Simulation summary

Calculations on a neutral Sc monovacancy (VSc) (site 1 of 4) in monoclinic Sc4GaAl2N7 [Cm] (28-atom cell) with r2SCAN (remark: doubtful: the moment doesn't fit the electron count, so bands are partly filled on this k-mesh) yield a net μ_spin per cell of 2.381 μB and a maximum spin magnetic moment on a single atom of 0.403 μB. Calculations on neutral P on the Ga site (PGa) (site 2 of 4) in orthorhombic Ga4Al4P5As3 [Pmm2] (32-atom cell) with HSE06 (remark: doubtful) yield a computed largest E_g near the Fermi energy of 0.784 eV and a net μ_spin per cell of 0.000 μB. Calculations on tetragonal Fe3S(100) [I-4] (8.9 Å film) with HISS yield a computed band gap E_g of 0.00 eV. With LDA, we obtain for orthorhombic Pb3SrO4 [Cmmm] a formation energy of -1.73 eV/atom. With SG4, we obtain for a neutral native Ag interstitial (Ag_{i}) in tetragonal Rb2PdAgF6 [I4/mmm] (30-atom cell, from the pure elements) (remark: doubtful: it includes the strain energy of another functional's geometry) a formation enthalpy of 2.45 eV. With EAM (force field), we obtain for tetragonal ZrTiFe2 [P4/mmm] a modulus of rigidity (Hill average) of 54.94 GPa, an isotropic Young's modulus in the Voigt–Reuss–Hill (VRH) scheme of 145.8 GPa, a C11 of 182.1 GPa, a C12 of 124.1 GPa, a C13 of 121.8 GPa and a C33 of 164.4 GPa. Calculations on the (010) surface of Zr2CoSi2 [C2/m] (7.7 Å film) with WC yield a work function of 3.85 eV. Calculations on rhombohedral Zr2Ti5N7 [R-3m] with HISS yield an average DOS within approximately ±0.4 eV of the Fermi level of 0.303 states/eV per atom. With PBEsol, we obtain for Ba6HfZr3O14 [Amm2] a conduction-band effective mass of 0.52 m₀. With r2SCAN, we obtain for a Mg-for-In substitution (MgIn) in rhombohedral InGaZnO4 [R3m] (1 in 4) a ΔE_sub of -0.03 eV. Calculations on a neutral C monovacancy (VC) in monoclinic Ti3TaC [C2/m] (30-atom cell, from the pure elements) with HSE06 (remark: doubtful: it includes the strain energy of another functional's geometry) yield a formation enthalpy of 2.44 eV. Calculations on a Cl-for-S substitution (ClS) in trigonal PdSeS [P3m1] (1 in 9) with rev-vdW-DF2 yield a ΔE_sub of -0.16 eV. With r2SCAN, we obtain for a neutral Cs monovacancy (VCs) in cubic Cs2LuAgBr6 [Fm-3m] (30-atom cell) a mean radial shift ⟨Δr⟩ of the defect's first neighbours (negative if inward) of 0.081 Å and a maximum change in position of a host atom of 0.164 Å. Calculations on cubic HfTaAl4 [F-43m] with r2SCAN-L yield an average DOS within approximately ±0.4 eV of the Fermi level of 0.462 states/eV per atom. With r2SCAN, we obtain for a neutral Ga monovacancy (VGa) (10-fold site) in rhombohedral Mg6Ga5N [R-3c] (24-atom cell) an average DOS within approximately ±0.4 eV of the Fermi level of 0.213 states/eV per atom. Calculations on cubic MgLaZnIn(110) [F-43m] (7.7 Å film) with r2SCAN+SOC (remark: doubtful: it includes the strain energy of another functional's geometry) yield a surface energy per unit area of 0.81 J/m^2. With r2SCAN, we obtain for La2Cr4Si3GeC2 [I4mm] a magnetic moment of 0.43 μB/atom. Calculations on rhombohedral Zr3NbC2N2 [R-3m] with MACE-MPA-0 (machine-learned potential) yield a C44 of 182.2 GPa, a Poisson's ratio from the Hill-averaged bulk and shear moduli of 0.259, an aggregate compressional wave velocity V_P of 8.223 km s⁻¹, a S-wave velocity of the polycrystalline material of 4.688 km s⁻¹ and a Debye temperature from elastic constants of 674.4 K. With PET-OMAD-S (machine-learned potential), we obtain for Ca4GeTe3S2 [P1] a modulus of rigidity (Hill average) of 26.95 GPa, an isotropic Young's modulus in the Voigt–Reuss–Hill (VRH) scheme of 66.65 GPa, a largest normal-mode wavenumber at the simulation cell's Brillouin-zone center of 239.2 cm-1, an excess enthalpy over a mechanical mixture of I4 Ca4GeS5 and I4 Ca4GeTe5 of 49.71 meV per atom, a Poisson's ratio from the Hill-averaged bulk and shear moduli of 0.236 and an aggregate compressional wave velocity V_P of 4.344 km s⁻¹. With LDA, we obtain for tetragonal Sc5Ru4Au(110) [P4/mmm] (6.8 Å film) an average DOS within approximately ±0.2 eV of the Fermi level of 1.061 states/eV per atom. Calculations on cubic K4ICl3 [Pm-3m] with LDA yield a bulk modulus B_0 of 21 GPa. Calculations on a sheet of Hf2SnSe6 [P-31m] (4 layers) with HSE06+D3 yield a computed smallest direct gap of 1.263 eV. With r2SCAN, we obtain for an O-for-F substitution (OF) (site 3 of 3) in monoclinic SrGaF5 [C2/c] (1 in 20) a net μ_spin per cell of 1 μB and a maximum spin magnetic moment on a single atom of 0.832 μB. With r2SCAN, we obtain for neutral Co on the Cu site (CoCu) (site 2 of 2) in orthorhombic Co5Cu3 [Fmm2] (32-atom cell, Co-rich) a formation enthalpy of 0.02 eV.